Compound	Case	Theory	Remark	Solute-induced increase in specific grain boundary resistance [fΩ m²]	Resistance-area product [fΩ m²]	R̄ [%]	Area-normalized Landauer conductance [×10¹⁵ S/m²]
Cl at the coherent Σ3 (112)[1-10] twin STGB of Mo (bcc)	substitutional (Mo replaced), solute loading 1.37 atoms per nm²	r²SCAN + Landauer transport	this method missed its lab check on pure metals' clean boundaries; may not be converged	0.151	0.804	49.1	0.6105
Ta at the Σ11 STGB (boundary plane (113), tilt axis [1-10]) in fcc Cu	substitutional (Cu replaced), solute loading 3.14 atoms per nm²	r²SCAN + Landauer transport	this method missed its lab check on pure metals' clean boundaries; may not be converged	0.842	0.907	50.7	0.5588
hcp Ru (10-12)[1-210] symmetrical tilt grain boundary containing H	interstitial solute, areal density 5.84 nm⁻²	r²SCAN + Landauer transport	this method missed its lab check on pure metals' clean boundaries; may not be converged	0.001	0.545	48.7	0.8936